Simulation summary

crystal & space group & system & theory & energy of formation [eV per atom] \\
\hline
TaNbNi3 & P21/m & 2 + 2 superlattice & DFT (PBEsol) & -0.3 \\